Simulation summary

r2SCAN run on RbUO3Br (P21/m) finished: Rb 4p orbital occupancy per atom = 6.0, Rb 4p-band center vs. VBM (occupied states) = -8.98 eV, U 6d orbital occupancy per atom = 1.7, U 6d-band center vs. VBM (occupied states) = -3.34 eV, U 5f orbital occupancy per atom = 2.6, U 5f-band center vs. VBM (occupied states) = -1.96 eV